With DFT-r2SCAN, we obtain for orthorhombic YCuSn (Pnma) a mean Y Bader volume of 16.6 Å^3, a mean Cu Bader volume of 18.1 Å^3 and a mean Sn Bader volume of 29.6 Å^3.
Calculations on orthorhombic Cu2Si (Immm) with DFT-r2SCAN yield a ρλ product along the least favorable axis of 14.5 ×10⁻¹⁶ Ω m².
With DFT-r2SCAN, we obtain for monoclinic Ti3C2 (C2/m) a mean imaginary part of the interband dielectric function from 800 to 2500 nm of 23.
With r2SCAN+rVV10, we obtain for monoclinic RbGeH2 (C2) a hole effective mass at 8° from the c axis of 1.1 m_0, a hole effective mass at 8° from the a* axis of 7.4 m_0 and a m_h* (∥ b) of 7.5 m_0.
Calculations on TlTaSe3 (Pnma) with r2SCAN+rVV10 yield an elastic stiffness C44 of 13.9 GPa, an elastic stiffness C55 of 21.4 GPa and an elastic stiffness C66 of 21.0 GPa.
With DFT-r2SCAN, we obtain for monoclinic barium pyroborate (Ba2B2O5) (P2_1/c) an electron DOS mass m_de of 0.55 m_0, an effective density of states in the conduction band at room temperature of 1e+19 per cm³, an energy distance from the lowest conduction band to the next of 0.33 eV, an effective mass (holes) of 5.5 m_0, a valence band DOS mass of 6.2 m_0 and a hole effective density of states (Nv) at room temperature of 3.9e+20 per cm³.
Calculations on rhombohedral Li7Ba2 (R-3m) with DFT-r2SCAN yield an ε_2 at 0.5 eV excluding the intraband (Drude) term of 100, an ε_2 at 0.75 eV excluding the intraband (Drude) term of 43, an ε_2 at 1 eV excluding the intraband (Drude) term of 22, an ε_2 at 1.25 eV excluding the intraband (Drude) term of 12, an ε_2 at 1.5 eV excluding the intraband (Drude) term of 8.0 and an ε_2 at 2 eV excluding the intraband (Drude) term of 3.5.
With DFT-r2SCAN, we obtain for orthorhombic SrAg2Zn (Cmcm) a free-carrier plasma energy without interband screening of 4.50 eV, a lowest unscreened intraband plasma energy over electric-field directions of 4.30 eV, an energy of the lowest plasmon mode of 4.31 eV, a width of the transparent window on the high-energy side of the plasmon of 0.00 eV, a Q_LSP (−ε′/ε″) at 633 nm of 1.2 and a solar absorptivity of the opaque material of 24 %.
With DFT-r2SCAN, we obtain for Cu5Au2Zn4 (C2/m) an average QTAIM charge of Cu of 0.04 e, an average QTAIM charge of Au of -0.68 e and an average QTAIM charge of Zn of 0.29 e.
Calculations on triclinic C17H23Cl2N3O2Zn (P1) with r2SCAN+rVV10 yield an elastic stiffness C45 of 0.7 GPa, an elastic stiffness C46 of -3.5 GPa and an elastic stiffness C56 of 0.9 GPa.
With r2SCAN + SOC, we obtain for monoclinic Tl2(SH)Cl (P2_1/m) a spin splitting ΔE_VB of 0.00 meV, a spin-splitting parameter α of the valence band of 0.00 eV Å, a conduction-band spin splitting Δ_c of 0.00 meV and a spin-splitting coefficient α_CB of 0.00 eV Å.
With DFT-r2SCAN, we obtain for monoclinic BaPt2BiAs (P2_1/m) an energy width ΔE of the hyperbolic window of 0.00 eV and a mean imaginary part of the interband dielectric function from 800 to 2500 nm of 30.
Calculations on hexagonal Pd9Cu3B5 (P-62m) with DFT-r2SCAN yield a reflectivity at 450 nm of 49 %, a reflectivity at 550 nm of 57 %, a reflectivity at 633 nm of 58 % and a reflectivity at 650 nm of 58 %.
With DFT-r2SCAN, we obtain for trigonal CsAm(SO4)2 (P-3) a mean Cs Bader volume of 37.3 Å^3, a mean Am Bader volume of 18.6 Å^3, a mean S Bader volume of 3.6 Å^3 and a mean O Bader volume of 17.9 Å^3.
With DFT-r2SCAN, we obtain for hexagonal BaNi3S3 (P6_3/m) a partial DOS of Ba 5d states at E_F per eV and Ba atom of 0.088, a partial DOS of Ni 3d states at E_F per eV and Ni atom of 0.51 and a partial DOS of S 3p states at E_F per eV and S atom of 0.21.
Calculations on monoclinic Tl2Cr2TeS6 (C2/m) with DFT-r2SCAN yield an average QTAIM charge of Tl of 0.64 e, an average QTAIM charge of Cr of 1.41 e, an average QTAIM charge of Te of 1.30 e and an average QTAIM charge of S of -0.90 e.
With r2SCAN+rVV10, we obtain for orthorhombic Y5Sb2Te2 (Cmce) a mean Y Bader volume of 18.3 Å^3, a mean Sb Bader volume of 37.5 Å^3 and a mean Te Bader volume of 41.3 Å^3.
With DFT-r2SCAN, we obtain for tetragonal Ti5VZn4 (P4/mmm) a partial DOS of Ti 3d states at E_F per eV and Ti atom of 0.61, a partial DOS of V 3d states at E_F per eV and V atom of 0.67 and a partial DOS of Zn 3d states at E_F per eV and Zn atom of 0.007.
Calculations on C6H7N2NaO6 (P-1) with r2SCAN+rVV10 yield a C 2p orbital occupancy per atom of 2.3, a DOS-weighted average of E − E_VBM over occupied C 2p states of -5.37 eV, an O 2p orbital occupancy per atom of 4.8, a DOS-weighted average of E − E_VBM over occupied O 2p states of -3.23 eV, a N 2p orbital occupancy per atom of 3.4 and a DOS-weighted average of E − E_VBM over occupied N 2p states of -3.69 eV.
Calculations on tetragonal Sr2TaVO6 (I4/m) with DFT-HSE06 yield a calculated E_gap of 2.06 eV.
With DFT-HSE06, we obtain for triclinic C17H13AgClN3O4S (P-1) a calculated min. direct gap of 2.76 eV and a calculated band gap in the presence of spin-orbit coupling of 2.73 eV.
Calculations on rhombohedral Sc4Ru2PdZn (R-3m) with DFT-r2SCAN yield a Zn 3d orbital occupancy per atom of 9.9 and an occupied Zn 3d band center relative to the Fermi level of -7.45 eV.
Calculations on CaZrV2O7 (C2) with r2SCAN+U yield a magnitude of C_Q(Zr) of 28.7 MHz, a maximum zirconium nuclear quadrupole resonance (NQR) frequency of 8.13 MHz, a vanadium electric field gradient (V_zz) of 4.31 ×10²¹ V/m², an asymmetry parameter of the electric field gradient at V of 0.85, a magnitude of C_Q(V) of 5.42 MHz and a maximum vanadium nuclear quadrupole resonance (NQR) frequency of 1.07 MHz.
With DFT-r2SCAN, we obtain for Ca3Au4Zn4 (Immm) a mean Ca Bader volume of 13.9 Å^3, a mean Au Bader volume of 29.4 Å^3 and a mean Zn Bader volume of 16.3 Å^3.